Computed values

| formula | system | method | remark | ⁹¹Zr nuclear quadrupole coupling constant (NQCC) [MHz] | site spin magnetisation (Voronoi-cell integration) [electrons] |
|---|---|---|---|---|---|
| monoclinic zirconia | Ti–Ca complex (Ti_Zr–Ca_Zr), charge -1, spin 1/2, about C1 symmetry, nucleus: Zr with 7 O at 2.05 to 2.22 Å, 2.2 Å from the atom with the most spin | DD-PBE0 on HSE06 geometries | this charge is never the stable one | -22.9 | -0.006 |